Simulation summary

r2SCAN+rVV10 predicts that the (110) surface of Cd₄TeSe₂S in I4̄2m has an electron affinity χ from a semilocal functional of 4.72 eV and a semilocal ionization energy of 5.86 eV.
r2SCAN+rVV10 gives the (101̄4) surface of MgTiN₂ in R3̄m an electron affinity χ from a semilocal functional of 3.62 eV and a semilocal ionization energy of 4.24 eV.